With r²SCAN+rVV10, we obtain for the nonpolar orthorhombic Pbcn polymorph of HfO2 at cation fractions of 12.5% Ga and 12.5% Ta (zero stress, one Hf24Ga4Ta4O64 special quasirandom structure (SQS)) a volume per cation site of 35.28 Å^3.
With LDA on r²SCAN+rVV10 geometries, we obtain for a slab model of the antipolar orthorhombic Pbca ZrO2 (100) surface (free-standing, 6 cation layers) (top and bottom surfaces each with 1 HCl added per 27 Å², Miller indices of the 10.1 × 5.3 × 5.1 Å cell) (remark: not checked against measurements) a specific surface energy (mean of both faces, relative to the crystal and free HCl at 0 K) of 0.57 J/m2, an energy measured from the monoclinic (P21/c) bulk and a reservoir of free HCl at 0 K of 186.6 meV per cation, a polymorph energy of the bulk from which the slab was cut, measured from the monoclinic (P21/c) bulk of 26.4 meV per cation and an integral adsorption energy per HCl, starting from the uncovered film (negative for exothermic uptake) of -2.295 eV.
With ωB97M-V//PBE0-D3(BJ) in PySCF, we obtain for the gas-phase reaction GaCl2(NEt2) → GaCl2(NHEt) + C2H4 (remark: not checked against measurements) a molar enthalpy of reaction, Δ_rH_m, at 298 K of 76.2 kJ mol⁻¹.
Calculations on an As_N center in gallium nitride (charge state 0, defect concentration 1×10²⁰ cm⁻³, orientational average) with PBEsol (partly with r²SCAN force constants) + T-matrix and Boltzmann transport (remark: the same calculation in r2SCAN missed its lab check) yield a reduction in lattice thermal conductivity at 300 K of 48 % and an additional thermal resistivity at 300 K of 4.1 m K/kW.
Calculations on the reaction Si-O + HBr → Si-Br + H-O of one molecule with one Si-O bond in low-k organosilicate glass (SiCOH) with a 2:3 CH3:Si ratio (Si27C18O45H54 supercell) (lowest value found among bonds of this type) with r²SCAN+rVV10 (remark: barely checked against measurements; the glass is a bond-switching model; probably about 0.2 eV too low, to judge by coupled cluster on molecules) yield a saddle-point energy (isolated molecule + pristine glass taken as zero) of 0.72 eV.
Calculations on the aqueous cleavage of the Ga-N bond of Ga(OH)2(H2O)-NHGa(OH)2(H2O) (a cluster model of GaN) by H2O2 (keeping its O-O bond) (3 additional explicit waters, etchant concentration 1 mol/L, via initial coordination of the entering group to the metal) with ωB97M-V/C-PCM//B3LYP-D4 (remark: this method missed its lab check; the metal has fewer neighbors than in many solids, so may react far more easily than its film; the metal may hold too few waters; ωB97M-V's barriers on metals are below measured ones; forms with a further bridge, which can be much lower, were left out) yield a Gibbs free energy barrier at 25 °C (largest rise from the reactants or any preceding minimum) of 57.7 kJ mol⁻¹ and a common logarithm of the transition-state theory (TST) rate per bond per second in 1 molar etchant at 25 °C of 2.7.
With rev-vdW-DF2 with HSE06 band edges, we obtain for interstitial Al in cubic SrTiO3 (space group Pm-3m) (with the pure elements as reservoirs) (remark: a lower state may be missing; not checked against measurements) a formation energy with the Fermi level at midgap of -0.94 eV and an equilibrium charge state for a mid-gap Fermi level of 3 e.
Calculations on the BH(PH3)⁺ + H + 2e⁻ channel in electron ionization of gaseous BH2(PH3) with r²SCAN-D4//ωB97X-D3(BJ) (remark: not checked against measurements) yield a minimum energy thermochemically required for the reaction at 0 K of 11.28 eV.
With dielectric-dependent r²SCAN hybrid on r²SCAN geometries, we obtain for Al on Si's site at the 30° Shockley partial in Si (space group Fd-3m) (Burgers vector 1/6⟨112⟩, line along ⟨110⟩, glide plane (111), core structure: glide set, with its core atoms paired along the line, one defect per 15.4 Å of line) (remark: the same calculation in r2SCAN missed its lab check) a binding energy to the dislocation in charge state -1 (positive = attractive) of 0.35 eV.
Calculations on the reaction MoCpN(CO)* → MoCpN* + CO* on Mo(110) with optB88-vdW//rev-vdW-DF2 (remark: this method puts whole depositions too far uphill) yield an energy of reaction with all species adsorbed separately of 0.74 eV.
Calculations on the amorphous phase of CuAl (generated by melt quenching) with r²SCAN on PBEsol geometries (remark: a learned potential made the glass) yield an electronic DOS N(εF) per atom of 0.26 states/(eV atom) and an energy above the C2/m crystal of 0.128 eV/atom.
Calculations on an unbroken, regular Si-O bond in the vicinity of the a-SiO2-on-a-InGaZnO4 interface (model no. 2) (2.1 Å into the amorphous SiO2 from interface 1, total charge 0, reaction: Si-O + H2O → Si-OH + H-O) with r²SCAN + harmonic transition-state theory (remark: one path at one site in one model; may include a change elsewhere in the stack; only H's modes are counted, with one too many at the saddle; no tunnelling; not checked against measurements) yield a forward H/D kinetic isotope effect at 125 °C of 1.3, a forward H/D kinetic isotope effect at 400 °C of 1.2, a kr,H/kr,D at 125 °C of 1.1 and a kr,H/kr,D at 400 °C of 1.1.
With HSE06 on r²SCAN+rVV10 geometries, we obtain for layered hexagonal phase of AlN with a scandium cation fraction of 27.1%, constrained to stay flat (zero stress, one Al35Sc13N48 special quasirandom structure (SQS)) (remark: not checked against measurements) a ΔE vs. wurtzite (B4) of 98.8 meV per formula unit.
With optB88-vdW//rev-vdW-DF2, we obtain for CCC adsorbed on Si-terminated C54-TiSi2(111) (remark: the same calculation in rev-vdW-DF2 missed its lab check; the surface itself rearranges) a ΔE_form (ref. CH4(g) and H2(g)) of 4.92 eV.
With HSE06 on r²SCAN geometries, we obtain for an O atom (bonded to 2 In and 2 Ga at 1.96 to 2.34 Å) in amorphous indium gallium zinc oxide with an atomic ratio of In:Ga:Zn = 2:1:2 (defect-free quenched configuration #4) (remark: such values missed their lab check; a learned potential made the glass) a ¹⁷O C_Q of 2.44 MHz.
With PBEsol on r²SCAN geometries, we obtain for Co_Au at the (111) CTB in cubic gold (space group Fm-3m, cubic) (remark: not checked against measurements) an E_seg at the site nearest the fault plane, negative for binding of 0.057 eV and a segregation energy at the lowest-energy site near the fault (negative = bound) of 0.036 eV.
With DFT (r2SCAN), we obtain for a stack of amorphous HfO2 on amorphous InGaZnO4 (interface 2) (remark: one small model of the interface; the same calculation in HSE06 missed its lab check) a hole barrier from the VBM of amorphous InGaZnO4 to the VBM of amorphous HfO2 (valence band offset) of -0.42 eV and a ΔEC = EC(a-HfO2) − EC(a-InGaZnO4) of 3.35 eV.
With rev-vdW-DF2, we obtain for the reaction 1/3 [CuCl]3(g) + 1/3 NH3(g) → Cu(s) + 1/6 N2(g) + HCl(g) (remark: this method missed its lab check, putting depositions too far uphill) a ΔE_elec of reaction of 0.05 eV, a ΔG_rxn (200 °C, each gas at 1 bar) of -0.30 eV, a ΔG_rxn (300 °C, each gas at 1 bar) of -0.35 eV and a ΔG_rxn (400 °C, each gas at 1 bar) of -0.41 eV.
With r²SCAN+rVV10, we obtain for layered perovskite Sr2TiO4 (Ruddlesden-Popper type) with Ba occupying 4 of the Sr sites in every 4 formula units (energetically most favorable arrangement found, stress-free cell (P4/nmm)) (remark: not checked against measurements) a largest oxygen shift from the ideal position of 0.14 Å.
Calculations on a full inhibitor layer of butanethiol (bound by BuSH + OH* → C4H9S* + H2O) on amorphous HfO2 surface with an OH density of 6.7 nm⁻² (supercell area 1.19 nm², surface density 3.3 molecules per nm²) with r²SCAN+rVV10 (remark: one patch of a glass that a learned potential made) yield an average S-Hf distance in the surface bonds of 2.65 Å, an average Bader partial charge of the largest surface-bound fragment of a molecule of -0.60 e and a Δμz of the cell relative to the uninhibited surface, with z along the outward normal and positive meaning positive end outward of -0.24 e Å.
Calculations on the fcc Cu(111) / C54 TiSi2(001) junction (listed from the bottom up, matched at 13:4 surface cells, strained by up to 2.4%, each crystal's close-packed rows turned from the last one's by 15°, with a the shortest axis and c the longest) with DFT (PBEsol) (remark: the same calculation in r2SCAN missed its lab check; an idealized interface) yield a work of adhesion of TiSi2 on Cu of 2.77 J/m2.
With ωB97M-V/SMD//B3LYP-D4 with 12 explicit outer waters, we obtain for the reaction [MoOCl(OH)3(H2O)]⁻ + Cl⁻ + H⁺ ⇌ [MoOCl2(OH)2(H2O)]⁻ + H2O in aqueous solution (remark: not checked against measurements, and ωB97M-V/SMD's mean absolute error on binding constants is 1.8 log units) a logarithm of the equilibrium constant (log_10 K) at 25 °C of -0.7 and a standard Gibbs free energy of reaction at 25 °C of 3.9 kJ mol⁻¹.
With rev-vdW-DF2//r²SCAN+rVV10, we obtain for the reaction O-Si(nPr)Cl2* + H → O-Si(nPr)Cl* + HCl (ligand's removal by a hydrogen atom; following O-H* + Si(nPr)Cl3 → O-Si(nPr)Cl2* + HCl; the grafted Si is bonded to one O of the surface) on low-cristobalite SiO2(101) with 4.9 single silanol groups per square nanometre (cell cross-section 1.63 nm² parallel to the surface) (remark: not checked against measurements) an adsorption energy before reaction (negative if bound) of -0.04 eV, a reaction energy from separated reactants to separated products of 0.20 eV, an E(adsorbed products) − E(separated reactants), before desorption of -0.10 eV and a product desorption energy of 0.30 eV.
With r²SCAN+rVV10//rev-vdW-DF2, we obtain for the reaction NO* → N* + O* on Al/Rh-terminated RhAl(110) (remark: the same calculation in rev-vdW-DF2 missed its lab check) a forward barrier Ea,fwd, referenced to the adsorbed reactant of 0.38 eV.